Simulation summary

According to r2SCAN meta-GGA, the (100) BaHg2(AsO4)2 surface in No. 2 has a surface formation energy of 0.5 J/m².

According to r²SCAN+rVV10, the (114) InGaGe2Te surface in No. 74 has a surface formation energy of 0.8 J/m².